crystal & space group & case & method & remark & result \\
\hline
HfTaGe & P4/nmm, no. 129 & pressurized to 5 GPa & r2SCAN meta-GGA & - & ΔV/V0 -2.712 % \\
HfTa2S2Se4 & P3m1, no. 156 & biaxial ε∥ = +3%, (0001) plane & r2SCAN+D3(BJ) & - & V/N 24.0 Å³ per atom \\
Ac2SeH4 & R-3m, no. 166 & with the lattice vectors of Ac2SH4 & r2SCAN meta-GGA & - & B0 76 GPa \\
Fe6Al2GaB6 & C2/m & - & r2SCAN meta-GGA & - & magnetic moment 0.59 μ_B/atom \\
Sc3Ru2Zn4 & C2/m, no. 12 & - & SG4 & - & mean density of states in a window of roughly ±0.2 eV centred on EF 0.498 states/eV per atom \\
CaLa2RhO6 & R-3, no. 148 & biaxial ε∥ = -2.25%, (0001) plane & PET-OMat-S (machine-learned potential) & - & V/N 13.6 Å³ per atom \\
MgFePdPt & Pmm2 & - & PET-OMat-S (machine-learned potential) & - & transverse sound velocity vt of the polycrystalline aggregate 2.299 km/s; Debye characteristic temperature from elastic data 310.8 K \\
ordered BCl0.5Br2.5 & Pm, no. 6 & - & r2SCAN+D3(BJ) & - & V/N 29.9 Å³ per atom \\
TaW6Al & P4/mmm & - & rSCAN & - & mean density of states in a window of roughly ±0.2 eV centred on EF 0.699 states/eV per atom \\
MgHf3N4 & I4/mmm, no. 139 & - & r2SCAN meta-GGA & doubtful & length of lattice vector c 8.975 Å \\
Sr3NiN2O & P4/mmm, no. 123 & +1.5% biaxial (001) strain at constant perpendicular cell length & HSE06 hybrid DFT & - & magnetic moment 0.00 μ_B/atom \\
FeCo6Ga3 & P21/m & +3% uniaxial strain along [100], other dimensions held & r2SCAN meta-GGA & - & magnetic moment 1.14 μ_B/atom \\
Sc2MnAgC & P4/mmm, no. 123 & - & DFT (PBEsol) & not the ground state & polycrystalline longitudinal sound velocity 5.752 km/s; transverse sound velocity vt of the polycrystalline aggregate 3.394 km/s; Debye characteristic temperature from elastic data 451.2 K \\
SmMn2Ge2 & I4/mmm & - & SevenNet-0 (machine-learned potential) & - & V/N 17.4 Å³ per atom \\
ordered In0.5Al0.5Se & I-42d, no. 122 & pressurized to 0.5 GPa & HSE06 hybrid DFT & - & unit-cell parameter a 7.222 Å; length of lattice vector c 8.456 Å; calculated density 4.514 g/cc; mean nearest-neighbor separation 2.599 Å; shortest Al nearest-neighbour distance 2.391 Å; largest Al–ligand distance in the first coordination shell 2.391 Å \\
Ag6Cu2Zn & Fmmm, no. 69 & - & r2SCAN+rVV10 & - & heat of formation 0.04 eV/atom \\